DFT results

With HSE06 hybrid DFT, we obtain for a BaZn<sub>2</sub>Sb<sub>2</sub>(010) slab in Pnma, orthorhombic (9.0 Å thick) a conduction band minimum below the vacuum level of 2.75 eV. Calculations on an InAl<sub>3</sub>PAs<sub>3</sub>(11-20) slab in P3m1, trigonal (4.0 Å thick) with DFT-LDA yield a conduction band minimum below the vacuum level of 3.82 eV. With GGA-PBEsol, we obtain for the (001) surface of lanthanum vanadate (LaVO<sub>4</sub>) in I4<sub>1</sub>/a, tetragonal (8.9 Å thick) a conduction band minimum below the vacuum level of 3.92 eV. With HISS, we obtain for an isolated sheet of Mg<sub>2</sub>MnI<sub>6</sub> in P-31m, trigonal (2-layer) a conduction band minimum below the vacuum level of 2.63 eV.